Compound	System	Functional	Remark	Result
amorphous HfO₂ film surface with an areal OH density of 6.7/nm²	bis(cyclopentadienyl)cobalt adsorbed, 1.19 nm² of surface per supercell	transition-state theory on rev-vdW-DF2//r2SCAN+rVV10	not checked against measurements; one patch of a glass that a learned potential made	Arrhenius activation energy of molecular desorption at 250 °C 0.78 eV; log10 of the first-order rate constant for molecular desorption in s⁻¹ at 150 °C 7.7; log10 of the first-order rate constant for molecular desorption in s⁻¹ at 250 °C 9.5; log10 of the first-order rate constant for molecular desorption in s⁻¹ at 350 °C 10.6; log10 of the first-order rate constant for molecular desorption in s⁻¹ at 450 °C 11.5
pristine TiN(100)	MoO2Cl2 adsorbed on a full inhibitor layer of iodoethane (bound by EtI → C2H5* + I*; 1.7 per nm²), less one molecule per cell,, 1.78 nm² of surface per supercell	transition-state theory on r2SCAN+rVV10	not checked against measurements; its electronic state is in doubt; the inhibitors move aside, over an unknown barrier; with estimated vibrations	Arrhenius activation energy of molecular desorption at 400 °C 4.45 eV; log10(A_des / s⁻¹) for molecular desorption at 400 °C 19.1; log10 of the first-order rate constant for molecular desorption in s⁻¹ at 250 °C -23.8; log10 of the first-order rate constant for molecular desorption in s⁻¹ at 400 °C -14.2; log10 of the first-order rate constant for molecular desorption in s⁻¹ at 550 °C -8.2
clean (0001) surface of ruthenium	H2O adsorbed on a full inhibitor layer of trimethylamine (bound by NMe3 → C3H8N* + ½ H2; 3.2 per nm²), 1.57 nm² of surface per supercell	transition-state theory on optB88-vdW//r2SCAN+rVV10	r2SCAN+rVV10 missed its lab check on layers' densities and losses; includes a rearrangement of the surface	Arrhenius activation energy of molecular desorption at 250 °C 0.45 eV; log10 of the first-order rate constant for molecular desorption in s⁻¹ at 150 °C 9.5; log10 of the first-order rate constant for molecular desorption in s⁻¹ at 250 °C 10.5; log10 of the first-order rate constant for molecular desorption in s⁻¹ at 350 °C 11.2; log10 of the first-order rate constant for molecular desorption in s⁻¹ at 450 °C 11.7
amorphous SiO₂ film surface with an areal OH density of 4.1/nm²	(cyclopentadienyl)tris(dimethylamido)hafnium adsorbed on a full inhibitor layer of CF3COOH (bound by CF3COOH + OH* → C2O2F3* + H2O; 3.4 per nm²), less one molecule per cell,, 1.45 nm² of surface per supercell	transition-state theory on HSE06-D3(BJ)//r2SCAN+rVV10	not checked against measurements; one patch of a glass that a learned potential made; the slab has a lower form; with estimated vibrations	Arrhenius activation energy of molecular desorption at 250 °C 0.66 eV; log10 of the first-order rate constant for molecular desorption in s⁻¹ at 150 °C 11.2; log10 of the first-order rate constant for molecular desorption in s⁻¹ at 250 °C 12.7